PBE force theorem gives Sr2FeO4 in I4/mmm (transition: Curie) a Curie-Weiss temperature ΘCW from force-theorem exchange parameters of 834 K and a magnon bandwidth from the magnetic force theorem of 273 meV. PBE force theorem predicts that hexagonal niobium iron germanide (NbFeGe) in P-62m (transition: Néel) has a Curie-Weiss temperature ΘCW from force-theorem exchange parameters of -161 K. PBE force theorem predicts that rhombohedral Y-Co-Cu compound Y2Co15Cu2 in R-3m (transition: Curie) has a Curie-Weiss temperature ΘCW from force-theorem exchange parameters of 1377 K, a magnon bandwidth from the magnetic force theorem of 654 meV and a spin-wave stiffness constant (magnetic force theorem) of 648 meV Å². PBE force theorem gives orthorhombic Fe-Ru-Ir compound FeRuIr in Amm2 (transition: Néel) a Curie-Weiss temperature ΘCW from force-theorem exchange parameters of -184 K, a magnon bandwidth from the magnetic force theorem of 207 meV and a force-theorem magnon velocity of 48.8 km/s.